First-principles data

monoclinic AlGaO₃ (Cm), ε_biax = +1% in the (001) plane | DFT (PBEsol) | ΔE vs. the undeformed cell 2.012 meV atom⁻¹ | mean in-plane stress σ∥ (positive = tensile) 3.532 GPa
orthorhombic AlBAs₂ (I2₁2₁2₁), -1% axial strain in the [001] direction | MACE-MPA-0 (machine-learned potential) | ΔE vs. the undeformed cell 0.358 meV atom⁻¹ | uniaxial normal stress (compression negative) -0.618 GPa
orthorhombic WV (Cmmm), (001) plane strained biaxially by +2%, remaining dimensions unchanged | r2SCAN meta-GGA (remark: doubtful: it includes the strain energy of another functional's geometry) | ΔE vs. the undeformed cell -0.093 meV atom⁻¹
AlB2-type TaB2 (P6/mmm), +1.12% shear strain between [11-20] and [1-100] | PET-MAD-S 1.6 (machine-learned potential) | ΔE vs. the undeformed cell 0.734 meV atom⁻¹ | τ 2.255 GPa
cubic strontium disilicide, ε_biax = +2.25% in the (001) plane | DFT (PBE) | ΔE vs. the undeformed cell 5.568 meV atom⁻¹ | mean in-plane stress σ∥ (positive = tensile) 1.679 GPa
orthorhombic HfGeO₄ (hafnium germanate) (Cmmm), +0.75% axial strain in the [010] direction | MACE-MPA-0 (machine-learned potential) | ΔE vs. the undeformed cell 0.789 meV atom⁻¹ | uniaxial normal stress (compression negative) 2.998 GPa
rhombohedral TiMg₂GeO₆ (R3), (101̄0) plane strained biaxially by -2.4%, remaining dimensions unchanged | rigid-ion Morse (force field) | ΔE vs. the undeformed cell 16.08 meV atom⁻¹ | mean in-plane stress σ∥ (positive = tensile) -11.12 GPa
beta-elemental tin, ε_biax = -1% in the (001) plane | GFN1-xTB (tight binding) | ΔE vs. the undeformed cell 3.784 meV atom⁻¹ | mean in-plane stress σ∥ (positive = tensile) -2.798 GPa
tetragonal MoTaN (P4/nmm), +1.6% uniaxial deformation along [100], cell otherwise fixed | PET-MAD-S 1.6 (machine-learned potential) | ΔE vs. the undeformed cell 4.084 meV atom⁻¹ | uniaxial normal stress (compression negative) 6.596 GPa
orthorhombic WTi (Cmmm), ε_biax = -3% in the (001) plane | EAM (force field) | ΔE vs. the undeformed cell 39.02 meV atom⁻¹ | mean in-plane stress σ∥ (positive = tensile) -13.17 GPa
orthorhombic W₃Ge₂Si₄ (Fmm2), ε_biax = -0.8% in the (010) plane | DFT (PBEsol) | ΔE vs. the undeformed cell 3.239 meV atom⁻¹ | mean in-plane stress σ∥ (positive = tensile) -4.661 GPa
Pb4SeTe3 (R-3m), +1.5% uniaxial strain along [11-20] | PET-MAD-S 1.6 (machine-learned potential) | ΔE vs. the undeformed cell 0.779 meV atom⁻¹ | uniaxial normal stress (compression negative) 0.515 GPa